Computed values

When a C atom (bonded to 2 O and C) of intact adsorbed acetic acid on dehydrated amorphous SiO2 with strained, exposed Si sites and 1.4 free OH/nm² (adsorbate coverage of 0.69 per nm²) is calculated with r2SCAN ΔSCF on r2SCAN+rVV10 geometries (remark: its lab check passed, but had no case like this; one small patch, and a learned potential made the glass; the surface is metastable, as it has a lower form; at best metastable, as a reacted form is lower; less sure, as electrons probably drifted into a level that the hole pulls down), the C 1s core ionization energy (relative to the vacuum level of the surface with no adsorbate, calibrated using one experimental peak) is 296.24 eV.
When a C atom (in C6H19N2Si, which has no bond to the surface; bonded to 3 H and N; C-N 1.46 Å) of reacted SiMe2(NMe2)2 (turned into C6H19N2Si (with H from the slab, with no bond to the surface)) on ruthenium (0001) bearing a complete H adlayer in the fcc positions (adsorbate coverage of 0.99 per nm²) is calculated with RPBE ΔSCF on r2SCAN+rVV10 geometries (remark: its lab check passed, but had no case like this; other products may be lower; the hole is probably overscreened in this small cell; a charge-transfer final state, so the main line may lie higher), the Fermi-referenced C 1s XPS binding energy calibrated to a single measured peak is 286.55 eV.